{"formula": "Ba3Rh2In3", "sg": "Cmcm", "xc": "r²SCAN", "Rh–In nearest-neighbor distance [Å]": 2.72, "Ba–In nearest-neighbor distance [Å]": 3.39, "Ba–Rh nearest-neighbor distance [Å]": 3.45}
{"formula": "Na₂CuSnSe₄ (sodium copper tin selenide)", "sg": "I4̄", "xc": "r2SCAN+rVV10", "Cu–Se nearest-neighbor distance [Å]": 2.38, "Sn–Se nearest-neighbor distance [Å]": 2.54, "Na–Se nearest-neighbor distance [Å]": 2.85}
{"formula": "Cs₂Mg₃ScF₁₂ (cesium magnesium scandium fluoride)", "sg": "R3̄m", "xc": "r²SCAN", "Mg–F nearest-neighbor distance [Å]": 1.96, "Sc–F nearest-neighbor distance [Å]": 2.01, "Cs–F nearest-neighbor distance [Å]": 3.21}
{"formula": "MnGa₃ intermetallic", "sg": "Pnma", "xc": "r²SCAN", "Mn–Ga nearest-neighbor distance [Å]": 2.46}
{"formula": "Ni₃O₁₆Te₃Ti₂", "sg": "Cm", "xc": "r2SCAN+U", "Ti–O nearest-neighbor distance [Å]": 1.71, "Te–O nearest-neighbor distance [Å]": 1.88, "Ni–O nearest-neighbor distance [Å]": 2.02}
{"formula": "Sc₃Hf₂Si₄ (scandium hafnium silicide)", "sg": "P4₁2₁2", "xc": "r²SCAN", "nearest-neighbour spacing d(Si–Si) [Å]": 2.49, "Hf–Si nearest-neighbor distance [Å]": 2.63, "Sc–Si nearest-neighbor distance [Å]": 2.72}
{"formula": "Mn2Sn3O8", "sg": "C2/m", "xc": "r2SCAN+U", "Sn–O nearest-neighbor distance [Å]": 2.03, "Mn–O nearest-neighbor distance [Å]": 2.06}
{"formula": "Pt2InSn2", "sg": "P63/mmc", "xc": "r²SCAN", "Pt–Sn nearest-neighbor distance [Å]": 2.68, "Pt–In nearest-neighbor distance [Å]": 2.87}
{"formula": "Cu8O8(NO3)", "sg": "Fmm2", "xc": "r²SCAN", "N–O nearest-neighbor distance [Å]": 1.25, "Cu–O nearest-neighbor distance [Å]": 1.87}
{"formula": "K3Ce3HfS8", "sg": "R-3m", "xc": "r2SCAN+rVV10", "Hf–S nearest-neighbor distance [Å]": 2.59, "Ce–S nearest-neighbor distance [Å]": 2.83, "K–S nearest-neighbor distance [Å]": 3.18}
{"formula": "YAsS", "sg": "I4/mmm", "xc": "r²SCAN", "nearest-neighbour spacing d(As–As) [Å]": 2.70, "Y–S nearest-neighbor distance [Å]": 2.79}
{"formula": "AgAlSnTe₄ (silver aluminum tin telluride)", "sg": "I4̄", "xc": "r2SCAN+rVV10", "Al–Te nearest-neighbor distance [Å]": 2.64, "Ag–Te nearest-neighbor distance [Å]": 2.78, "Sn–Te nearest-neighbor distance [Å]": 2.78}
{"formula": "ZnAl₂ intermetallic", "sg": "I4/mmm", "xc": "r²SCAN", "Zn–Al nearest-neighbor distance [Å]": 2.77}
{"formula": "C14H14O7Zn", "sg": "P21", "xc": "r2SCAN+rVV10", "H–O nearest-neighbor distance [Å]": 0.98, "H–C nearest-neighbor distance [Å]": 1.08, "C–O nearest-neighbor distance [Å]": 1.25, "nearest-neighbour spacing d(C–C) [Å]": 1.37, "Zn–O nearest-neighbor distance [Å]": 1.94}
{"formula": "Pt2Ga5", "sg": "C2/c", "xc": "r²SCAN", "Pt–Ga nearest-neighbor distance [Å]": 2.50}
{"formula": "Ni₃AuGa₂ intermetallic", "sg": "P4/mmm", "xc": "r²SCAN", "Ni–Ga nearest-neighbor distance [Å]": 2.43, "Ni–Au nearest-neighbor distance [Å]": 2.70}
{"formula": "MoMnGaC (molybdenum manganese gallium carbide)", "sg": "P6₃mc", "xc": "r²SCAN", "Mn–C nearest-neighbor distance [Å]": 2.00, "Mo–C nearest-neighbor distance [Å]": 2.11, "Mn–Ga nearest-neighbor distance [Å]": 2.65}
{"formula": "SrZn3Al2", "sg": "P6/mmm", "xc": "r²SCAN", "Zn–Al nearest-neighbor distance [Å]": 2.63, "Sr–Al nearest-neighbor distance [Å]": 3.26}
{"formula": "La₂Pt₄AlSi₃ (lanthanum platinum aluminum silicide)", "sg": "P4̄m2", "xc": "r²SCAN", "Pt–Si nearest-neighbor distance [Å]": 2.45, "Pt–Al nearest-neighbor distance [Å]": 2.51, "La–Pt nearest-neighbor distance [Å]": 3.26}
{"formula": "C₂₄H₃₂N₁₀O₁₀Zn", "sg": "P1̄", "xc": "r2SCAN+rVV10", "Zn–N nearest-neighbor distance [Å]": 2.11}
{"formula": "Sc6P2OS3", "sg": "C2/m", "xc": "r²SCAN", "Sc–O nearest-neighbor distance [Å]": 2.26, "Sc–P nearest-neighbor distance [Å]": 2.53, "Sc–S nearest-neighbor distance [Å]": 2.57}
{"formula": "C12H12O3S", "sg": "P-1", "xc": "r2SCAN+rVV10", "H–O nearest-neighbor distance [Å]": 1.01, "C–H nearest-neighbor distance [Å]": 1.08, "C–O nearest-neighbor distance [Å]": 1.23, "nearest-neighbour spacing d(C–C) [Å]": 1.37, "C–S nearest-neighbor distance [Å]": 1.74}
{"formula": "Rb₂NaNpF₆ (rubidium sodium neptunium fluoride)", "sg": "C2/m", "xc": "r2SCAN+U", "Na–F nearest-neighbor distance [Å]": 2.28, "Np–F nearest-neighbor distance [Å]": 2.30, "Rb–F nearest-neighbor distance [Å]": 2.86}
{"formula": "Ba₃Sr₂ intermetallic", "sg": "R3̄m", "xc": "r²SCAN", "Ba–Sr nearest-neighbor distance [Å]": 4.44}
{"formula": "C15H15NO2", "sg": "P-1", "xc": "r2SCAN+rVV10", "H–O nearest-neighbor distance [Å]": 0.98, "H–N nearest-neighbor distance [Å]": 1.04, "C–H nearest-neighbor distance [Å]": 1.08, "C–O nearest-neighbor distance [Å]": 1.28, "nearest-neighbour spacing d(C–C) [Å]": 1.37}
{"formula": "La5InSe4", "sg": "I4/m", "xc": "r2SCAN+rVV10", "La–Se nearest-neighbor distance [Å]": 3.05, "La–In nearest-neighbor distance [Å]": 3.09}
{"formula": "vanadium(II) phosphate", "sg": "P2₁/c", "xc": "r2SCAN+U", "P–O nearest-neighbor distance [Å]": 1.53, "V–O nearest-neighbor distance [Å]": 2.11}
{"formula": "Ru₃Ir₅ intermetallic", "sg": "Pmm2", "xc": "r²SCAN", "nearest-neighbour spacing d(Ru–Ru) [Å]": 2.65, "Ru–Ir nearest-neighbor distance [Å]": 2.67, "nearest-neighbour spacing d(Ir–Ir) [Å]": 2.68}
{"formula": "CaNi₂Al₈ intermetallic", "sg": "Pbam", "xc": "r²SCAN", "Ni–Al nearest-neighbor distance [Å]": 2.33, "Ca–Al nearest-neighbor distance [Å]": 3.12}
{"formula": "ClCuHgS", "sg": "Pmma", "xc": "r2SCAN+rVV10", "Cu–S nearest-neighbor distance [Å]": 2.23, "Cu–Cl nearest-neighbor distance [Å]": 2.31, "Hg–S nearest-neighbor distance [Å]": 2.38}
{"formula": "Ba2PdPt3Ge4", "sg": "P-4m2", "xc": "r²SCAN", "Pd–Ge nearest-neighbor distance [Å]": 2.57, "Pt–Ge nearest-neighbor distance [Å]": 2.57, "Ba–Ge nearest-neighbor distance [Å]": 3.38}
{"formula": "Rb4Sn3Cl10", "sg": "I4/mmm", "xc": "r2SCAN+rVV10", "Sn–Cl nearest-neighbor distance [Å]": 2.70, "Rb–Cl nearest-neighbor distance [Å]": 3.19}